| crystal | symmetry | case | method | remark | result |
|---|---|---|---|---|---|
| wurtzite GaN | P63mc | Mn on Ga's site next to Si on Ga's site, charge +1, Cs symmetry, local vibrational mode: the 2nd highest of 8 | HSE06 at r²SCAN's lattice | may lie within the host's longitudinal optical band | ω_harm 788 cm^-1 |
| alpha-Al2O3 | R-3c | Cl on O's site next to Mg on Al's site, charge +1, spin 1/2, about C1 symmetry, nucleus: O with 3 Al at 1.85 to 1.96 Å and 1 Mg at 2.22 Å, 2.65 Å from the atom with the most spin | HSE06 hybrid DFT | this charge is never the stable one | isotropic hyperfine parameter a for ¹⁷O -4.37 MHz; A_dip(¹⁷O) (A∥ = A_iso + 2A_dip) -5.20 MHz; oxygen-17 quadrupole coupling constant (QCC) 2.94 MHz; EFG asymmetry (Vxx − Vyy)/Vzz 0.21; spin density integrated over the atom's Voronoi cell 0.028 electrons; local s-channel spin population (PAW-sphere projection) 0.001 electrons |
| α-quartz SiO2 | - | Na_i–Sn_Si pair, charge 0, spin 1/2, about C1 symmetry, nucleus: O with 1 Si at 1.59 Å, 1 Sn at 2.03 Å and 1 Na at 2.19 Å, 2.03 Å from the atom with the most spin | r²SCAN on HSE06 geometries | - | oxygen-17 quadrupole coupling constant (QCC) -4.89 MHz; spin density integrated over the atom's Voronoi cell 0.026 electrons |
| an α-In2Se3-type monolayer of AlInTe3 (Te-Al-Te-In-Te from the bottom) | - | the polar form is the one with its fourfold metal below, in a form that is polar, but stacked as AbBaC, on its own relaxed lattice | GGA-PBEsol | not checked against measurements; the gap closes away from the polar form, so it's sensitive to the k-mesh | energy relative to the polar form 2.18 meV per 5-atom cell |
| monoclinic HfO2 | - | W_Hf–Sc_Hf pair, charge -1, spin 1, about C1 symmetry, nucleus: Sc with 7 O at 2.07 to 2.35 Å, part of the defect, 3.25 Å from the atom with the most spin | HSE06 hybrid DFT | not checked against measurements | CQ(⁴⁵Sc) -9.79 MHz; EFG asymmetry (Vxx − Vyy)/Vzz 0.36 |
| unpassivated InP(110) surface | - | etch step CH2F2(g) → CH2F (on 1 P) + F (on 1 In) (CH2F2 breaking its C-F bond), 1.47 nm² surface cell | r²SCAN+rVV10 | not checked against measurements | Ea from the adsorbed state 0.86 eV; ETS relative to the separated reactants 0.45 eV; reverse barrier 1.55 eV; overall energy barrier (largest energy rise from any state to any later state) 0.86 eV |
| atomic C adsorbed on Mo(110) precovered with 6.2 Br per nm² | - | 1.12 nm² cell | rev-vdW-DF2 | this method missed its lab check on clean surfaces | ΔEf [CH4(g)/H2(g) reference] 0.95 eV; ΔΔE_ads vs. clean surface (positive = weaker binding) 0.08 eV |
| isolated slab with 8 metal-atom layers built from bulk P21/c ZrO2 in the (101) orientation | - | adsorbate density 3 H2O/42 Å² on each face | r²SCAN on r²SCAN+rVV10 geometries | not checked against measurements; sensitive to the arrangement of H | unsigned vacuum potential jump ΔV_vac between opposite faces 0.01 eV |
| amorphous In-Zn oxide (In:Zn = 5:1) | - | O atom (bonded to 3 In and 1 Zn; 3.06 Å from the defect) at an O vacancy (charge 0; the missing O was bonded to 2 In and 1 Zn; nearest metals In at 1.2 Å, In at 2.1 Å, Zn at 2.2 Å, Zn at 3.1 Å and In at 3.4 Å) | HSE06 on r²SCAN geometries | such values missed their lab check; a learned potential made the glass | electric quadrupole coupling constant C_Q of the O-17 nucleus -1.56 MHz |
| HfZrO4 | #7 | F_O–F_O pair, polar orthorhombic phase, Hf and Zr in alternate (001) planes, charge -1, spin 1/2, on the O site with 1 Hf and 2 Zr at a mean 2.11 Å and the O site with 1 Hf and 2 Zr at a mean 2.11 Å, about C1 symmetry, nucleus: O with 2 Hf at 2.04 to 2.07 Å and 2 Zr at 2.18 to 2.83 Å, 2.18 Å from the atom with the most spin | HSE06 hybrid DFT | this charge is never the stable one | isotropic hyperfine parameter a for ¹⁷O -6.41 MHz; A_dip(¹⁷O) (A∥ = A_iso + 2A_dip) -5.71 MHz; oxygen-17 quadrupole coupling constant (QCC) 1.71 MHz; EFG asymmetry (Vxx − Vyy)/Vzz 0.36; spin density integrated over the atom's Voronoi cell 0.070 electrons; local s-channel spin population (PAW-sphere projection) 0.001 electrons |
| TS2 of the HF2⁻-mediated Si-Ge bond cleavage with NH4⁺ in water for the SiGe model cluster SiH(GeH3)(OH)-GeH3 | - | 3 further explicit waters, etchant at 1 mol/L, its parts already together, associative path; at this point: Si-Ge breaks | ωB97M-V/SMD//B3LYP-D4 | - | Si-Ge Wiberg bond order (bond to the leaving group) 0.25; charge of the central Si in Knizia's intrinsic atomic orbital scheme 1.23 e; IAO charge on the leaving Ge -0.34 e |
| H/Si(111) (1 ML, one H on each top Si) | - | surface Si atom (bonded to 3 Si, and to O of the adsorbate; level with the adsorbate-free surface's top heavy atom) beside reacted acetone (turned into C3H7O (with H from the slab, on Si)), surface coverage 0.87 nm⁻² | r²SCAN ΔSCF on r²SCAN+rVV10 geometries | other products may be lower | Si 2p3/2 binding energy (referenced to the vacuum level of the adsorbate-free surface, calibrated to one measured line) 104.70 eV; Si 2p3/2 CLS relative to the substrate component 0.71 eV; initial-state contribution to the Si 2p3/2 core-level shift relative to the substrate peak 0.36 eV; Si 2p3/2 core-level shift from the substrate line (final-state part only) 0.35 eV |
| beta-Ga2O3 | - | N_O–Li_Ga pair, charge +2, at a 3-fold site of O and a 4-fold site of Ga, C1 symmetry, local vibrational mode: the highest of 3 | r2SCAN meta-GGA | - | proportion of the vibrational mode's kinetic energy localised on the nitrogen of the defect 0.59; fractional contribution to the kinetic energy of the mode from one oxygen atom located 1.34 Å from the defect nitrogen 0.24; fractional contribution to the kinetic energy of the mode from one oxygen atom located 1.35 Å from the defect nitrogen 0.17 |
| GaSb (F-43m) with Si on 3.12% of the Ga sites (5.5×10²⁰ cm⁻³) | - | periodic array of neutral dopants, at the undoped r2SCAN+rVV10 lattice, no spin-orbit coupling | r2SCAN meta-GGA | the same calculation in HSE06 missed its lab check | calculated change in the gap between the host-like VBM and CBM on doping -0.030 eV |
| gas-phase ligand exchange Sn(N(CH3)2)4 + BH3 → SnH(N(CH3)2)3 + BH2N(CH3)2 | - | - | ωB97M-V//ωB97X-D3(BJ) | not checked against measurements | heat of reaction ΔH at 298 K -164.7 kJ/mol; Gibbs free energy of the products relative to the reactants at 100 °C and 1 bar -176.1 kJ/mol; Gibbs free energy of the products relative to the reactants at 200 °C and 1 bar -179.8 kJ/mol; Gibbs free energy of the products relative to the reactants at 300 °C and 1 bar -183.5 kJ/mol; Gibbs free energy of the products relative to the reactants at 400 °C and 1 bar -187.3 kJ/mol |
| polar orthorhombic (Pca21) ZrO2 with Ce on 6.25% of the cation sites | - | (001) epitaxial film, +3% biaxial strain, alloy modeled by one Zr30Ce2O64 SQS, polarization reversal of 32 formula units along the lowest path found without constraints | r²SCAN+rVV10 | not checked against measurements; the path passes a structure below both polar states; its saddle is one of uniform reversal | ΔEsw (switching barrier) 6.2 meV per formula unit |
| Ti | #194 | W_Ti at the unstable stacking fault along the 1/3[-12-10] slip path on (10-10) | r2SCAN meta-GGA | this method probably overstates the magnetism | m_W at the fault-plane nearest site 0.13 μB; local magnetic moment on W in the bulk-like region away from the fault 0.00 μB |
| wurtzite AlN | P63mc | Mg on Al's site next to interstitial H, net spin 0 μB at charge 0 and 1 μB at charge -1, in a metastable form at charge -1 | HSE06 hybrid DFT | one charge is never the lowest (negative U); one vibration describes it poorly; such barriers missed their lab check, and real ones can be far lower | classical hole capture barrier at charge -1 from the configuration coordinate diagram 0.49 eV |
| reaction Ru(CH2CHCHCH2)(PhEt)* → Ru(CH2CHCHCH2)* + PhEt* on Ru(10-11) | - | PhEt: ethylbenzene | optB88-vdW//rev-vdW-DF2 | the same calculation in rev-vdW-DF2 missed its lab check; an adsorbate's ring lies on the surface, and has nearly left its metal | activation energy from the adsorbed reactant 0.18 eV |
| bixbyite Y2O3 | - | Si_Y–Al_Y pair, charge -1, on the Y site with 6 O at 2.28 Å and the Y site with 6 O at 2.25 to 2.33 Å, atom: O with 1 Al at 1.79 Å and 2 Y at 2.26 to 2.40 Å, 1.8 Å from the defect | r2SCAN meta-GGA | - | ground-state Bader charge of O -1.56 e; O Bader charge variation ΔQ with respect to the perfect lattice -0.09 e |
| gaseous AsPhCl2 | - | name: dichloro(phenyl)arsine | binary-encounter-Bethe (BEB) theory on G0W0 levels//ωB97X-D3(BJ) | not checked against measurements | rate coefficient for ionization by electron impact (Maxwell–Boltzmann distribution, k_BT_e = 2 eV) 6.9e-16 m³/s; rate coefficient for ionization by electron impact (Maxwell–Boltzmann distribution, k_BT_e = 3 eV) 5.6e-15 m³/s; rate coefficient for ionization by electron impact (Maxwell–Boltzmann distribution, k_BT_e = 5 eV) 3.6e-14 m³/s; rate coefficient for ionization by electron impact (Maxwell–Boltzmann distribution, k_BT_e = 10 eV) 1.8e-13 m³/s |
| IrCl3 on Ir(111) with 15.5 preadsorbed Zn atoms per nm² | - | surface cell area 1.03 nm² | rev-vdW-DF2 | this method missed its lab check on clean surfaces; it may split as it lands | ΔE_ads (negative for stable adsorption) -3.75 eV; ΔΔE_ads vs. clean surface (positive = weaker binding) 0.91 eV |
| aqueous cleavage of the Si-O bond of Si(OSi(OH)3)F2-OSi(OH)3 (a cluster model of SiO2) by water (helped by H3PO4) | - | 3 extra explicit H2O, [etchant] = 1 M, associative pathway | ωB97M-V/SMD//B3LYP-D4 | this method missed its lab check | ΔG‡(25 °C, largest rise from reactants or any earlier minimum) 52.5 kJ/mol; log10 of the per-bond transition state theory rate in s⁻¹ at 25 °C in 1 M etchant 3.6; log_10 of the per-bond second-order Eyring rate constant (M⁻¹ s⁻¹) at 25 °C in the dilute limit 3.6 |
| extra Ge atom in organosilicate glass (SiCOH) with one methyl group to each Si | - | lowest-energy site per supercell, averaged over supercells | DD-PBE0 on r²SCAN geometries | not checked against measurements; the glass is a bond-switching model | (0/2+) CTL above the VBM 3.71 eV |
| Cl adsorbed on clean Co(0001), coverage 14.3 nm⁻² | - | reaction Cl(g) → Cl(surface), 0.63 nm² surface cell | r²SCAN+rVV10 | this method missed its lab check; a rebuilt layer, which a real surface needn't reach | average reaction energy from zero to this coverage -3.19 eV |
| reaction Hf(CH3)2Cp2(g) + 2 SiH2Cl2(g) → HfSi(s) + 2 CpH(g) + SiHCl3(g) + 1/2 C2H4(g) + CH4(g) + HCl(g) | - | - | RPBE//rev-vdW-DF2 | this method missed its lab check, putting depositions too far uphill | E_elec(products) − E_elec(reactants) 0.68 eV; ΔG_rxn (200 °C, each gas at 1 bar) -0.85 eV; ΔG_rxn (300 °C, each gas at 1 bar) -1.17 eV; ΔG_rxn (400 °C, each gas at 1 bar) -1.49 eV |
| the aqueous cleavage of the Si-N bond of SiF3-NHSiH3 (a cluster model of silicon nitride) by water | - | 6 further explicit waters, in pure water, associative path | ωB97M-V/SMD//B3LYP-D4 | this method missed its lab check; the vibrations don't confirm a saddle | electronic energy of TS1 (Si–O bond formation and H transfer) relative to the separated reactants -18.2 kJ/mol |
| amorphous InGa3Zn2O8 with an amorphous HfO2 overlayer | - | added F atom (bonded to 1 Zn at 2.12 Å and 1 Hf at 2.12 Å with an angle of 124°; at the interface) at an O vacancy with added 2 F (charge 0; 0.3 Å into the amorphous HfO2 from the interface) in a stack | r²SCAN ΔSCF on HSE06 geometries | atoms' shifts narrowly missed their lab check; one small model of the interface | F 1s core-level binding energy referenced to the a-InGa3Zn2O8 VBM (calibrated against one experimental line) 683.06 eV |
| reaction PtCl2(CO)2* → PtCl2(CO)* + CO* on Si-terminated PtSi(011) (axes b < a < c) precovered with 3.8 N(CH3)2 per nm² | - | surface cell area 1.58 nm² | harmonic transition-state theory on optB88-vdW//rev-vdW-DF2 | the same calculation in rev-vdW-DF2 missed its lab check on clean surfaces' barriers; an adsorbed state may be short-lived; it may split as it lands; DFT didn't follow the whole path; may be too fast, as any rise to the separated fragments isn't counted | decadic logarithm of the forward rate coefficient in s⁻¹ at 200 °C 9.8; decadic logarithm of the forward rate coefficient in s⁻¹ at 300 °C 10.5; decadic logarithm of the forward rate coefficient in s⁻¹ at 400 °C 11.0 |
| p(2×2) buckled-dimer reconstruction of clean Ge(100) | - | band of the Mo-O stretch of O bonded to Mo (one mode per cell) at the reacting site before the step MoO2Cl* → MoO2* + Cl* (earlier: MoO2Cl2 dissociates at its bond to Cl), cell area 1.3 nm² | GGA-PBEsol | - | harmonic vibrational wavenumber ν̃ 962 cm^-1 |
| CoSi2 | #225 | suspended 1.94 nm diameter [110]-oriented nanowire, Co30Si59 per period, 89 atoms in total | r2SCAN meta-GGA | - | average bond length change upon relaxation from the ideal cut -0.7 %; maximum internuclear distance across the wire 18.7 Å |
| pristine (010) facet of Pnma NiSi (smallest lattice constant b) | - | Si atom (bonded to O and 3 C) of intact adsorbed SiMe3(OH), surface coverage 0.89 nm⁻² | r²SCAN ΔSCF on r²SCAN+rVV10 geometries | its lab check passed, but had no case like this; the thin slab distorts; the surface is metastable, as it has a lower form | initial-state contribution to the Si 2p3/2 core-level shift relative to the substrate peak 0.45 eV |